Calculated properties

HSE06 hybrid DFT run on rutile SnO2, Mo(Sn) defect, charge +1, spin 1/2, about D2h symmetry, nucleus: Mo with 6 O at 1.94 to 1.99 Å, part of the defect and with the most spin (remark: transition-metal guests' couplings missed their lab check; the orbital term is left out, and may be large) finished: principal ⁹⁵Mo hyperfine value (smallest in size) = 23.2 MHz, principal ⁹⁵Mo hyperfine value (middle in size) = 36.9 MHz, principal ⁹⁵Mo hyperfine value (largest in size) = 133 MHz, core-polarization part of the isotropic ⁹⁵Mo hyperfine coupling = 19.1 MHz
HSE06 hybrid DFT run on B4 ZnO, Mo(Zn) defect, charge +3, spin 1/2, about Cs symmetry, nucleus: Mo with 5 O at 1.79 to 2.16 Å, part of the defect and with the most spin (remark: transition-metal guests' couplings missed their lab check; the orbital term is left out, and may be large) finished: principal ⁹⁵Mo hyperfine value (smallest in size) = 55.4 MHz, principal ⁹⁵Mo hyperfine value (middle in size) = 57.5 MHz, principal ⁹⁵Mo hyperfine value (largest in size) = 161 MHz, core-polarization part of the isotropic ⁹⁵Mo hyperfine coupling = 18.6 MHz